ordered Mg0.5Zn0.25Hg0.25Te (Aem2, no. 39) | GGA-PBEsol | E_f: -0.53 eV/atom
RuCoSi4 (R-3m) | PET-OMat-S (machine-learned potential) | E_f: -0.36 eV/atom
CsTaCl3 (P6_3/mmc, no. 194) | DFT-LDA (remark: doubtful: it includes the strain energy of another functional's geometry) | E_f: -1.46 eV/atom
Hf3TiPt6 (Amm2) | SG4 | E_f: -1.04 eV/atom
TiRhCoPb (R3m, no. 160) | GGA-PBEsol | E_f: -0.20 eV/atom
ReMoPBi3 (Cm, no. 8) | HSE | E_f: 0.36 eV/atom
Lu2Cu2SrPbTe6 (Amm2, no. 38) | r2SCAN+rVV10 | E_f: -1.08 eV/atom
Ba2PtNiS6 (Fm-3m, no. 225) | r²SCAN | E_f: -0.93 eV/atom
RbBi2NbSe6 (C2/m) | r²SCAN (remark: doubtful: it includes the strain energy of another functional's geometry) | E_f: -0.65 eV/atom
LaCuGeI (R-3m, no. 166) | rev-vdW-DF2 | E_f: -0.88 eV/atom
Na2LiWO3H3 (R3) | revTPSS (remark: doubtful: it includes the strain energy of another functional's geometry) | E_f: -1.16 eV/atom
Nb2Fe3Mo (R-3m, no. 166) | SevenNet-0 (machine-learned potential) | E_f: -0.14 eV/atom
Cd5ZnS2Te4 (P3m1, no. 156) | HSE | E_f: -0.61 eV/atom
Sc2CuAlO5 (P3m1) | MS-B86bl (remark: doubtful: it includes the strain energy of another functional's geometry) | E_f: -2.42 eV/atom
BaPbAu2As2 (P-3m1, no. 164) | DFT-LDA (remark: doubtful: it includes the strain energy of another functional's geometry) | E_f: -0.49 eV/atom
Ta2NbWSe8 (Pmm2, no. 25) | HSE (remark: doubtful: it includes the strain energy of another functional's geometry) | E_f: -0.86 eV/atom